HSE06 predicts that monoclinic ordered Cd0.2Zn0.8Se0.4Te0.6(0 1 0) surface in No. 8 (6.3-Å-thick slab) has a mean distance to the closest neighbouring atom of 2.518 Å, a slab thickness d between the centres of the outermost atoms of 4.710 Å and a minimum interatomic distance of 2.398 Å.
r2SCAN gives tetragonal Nb4AlB(1 0 1) surface in No. 124 (3.9-Å-thick slab) a mean distance to the closest neighbouring atom of 2.347 Å, a slab thickness d between the centres of the outermost atoms of 2.577 Å and a minimum interatomic distance of 1.838 Å.
r2SCAN gives rhombohedral Ti3Nb2Al2(0001) surface in No. 166 (13.3-Å-thick slab) a mean distance to the closest neighbouring atom of 2.610 Å, a slab thickness d between the centres of the outermost atoms of 11.98 Å and a minimum interatomic distance of 2.557 Å.
r2SCAN predicts that corundum-type vanadium trioxide(11-20) surface in No. 167 (4.8-Å-thick slab) has a mean distance to the closest neighbouring atom of 1.893 Å, a slab thickness d between the centres of the outermost atoms of 3.935 Å and a minimum interatomic distance of 1.796 Å.